Simulation summary

orthorhombic Rb4As3 in Cmcm | r²SCAN+rVV10 | atomic volume 36.0 Å^3/atom
tetragonal BiOTeSe2 in P4/nmm | DFT-r2SCAN | Bader volume averaged over Bi sites 19.8 Å3 | Bader volume averaged over O sites 12.7 Å3 | Bader volume averaged over Te sites 25.4 Å3 | Bader volume averaged over Se sites 28.7 Å3
hexagonal OsB2 in P63/mmc | DFT-r2SCAN | Bader volume averaged over Os sites 13.8 Å3 | Bader volume averaged over B sites 6.7 Å3
Cu3Ag2Au3 in Immm | DFT-r2SCAN | Im ε_inter at ħω = 3 eV 6.1 | Im ε_inter at ħω = 5 eV 4.6
K3Ce3HgSe8 in C2/m | r²SCAN+rVV10 | density of states at the Fermi level 0.74 per eV per atom
orthorhombic LaFeCuAl5 in Imm2 | DFT-r2SCAN | compression modulus 91 GPa
monoclinic FrRaNbSe4 in P21/m | r²SCAN+rVV10 | ΔEf -1.50 eV per atom
tetragonal Y2MgPt3Si4 in P-4m2 | DFT-r2SCAN | 4d-projected local density of states at the Fermi level per eV per yttrium atom 0.39 | 5d-projected local density of states at the Fermi level per eV per platinum atom 0.16 | 3p-projected local density of states at the Fermi level per eV per silicon atom 0.24
antiperovskite Ca3PbO | r²SCAN shifted to the HSE06 gap | coefficient of direct absorption for 589 nm light 28 per μm | ideal solar cell efficiency for a 0.5 μm thick absorber with direct absorption only 9.9 %
triclinic C15H14N4O6 in P-1 | r²SCAN+rVV10 | number of 2p electrons per nitrogen atom in filled states 2.5 | centre of gravity of the occupied N 2p states with respect to the top of the valence band -6.67 eV
orthorhombic Na2W2O7 in Cmc21 | r²SCAN+SOC | bandgap (r2SCAN, SOC included) 2.58 eV
monoclinic Ca2UO5 in P21/c | DFT-r2SCAN | conduction-band effective mass along a 17 m_0